DFT results

Within PBE0-D3(BJ)//ωB97X-D3(BJ), the reactant complex of the gas-phase oxidative addition Ir(C2H4)(acac) + H2O → IrH(C2H4)(acac)(OH) (singlet; acac: acetylacetonate) (remark: not checked against measurements) is found to have a 298 K enthalpy referenced to the isolated reactants of -108.9 kJ/mol.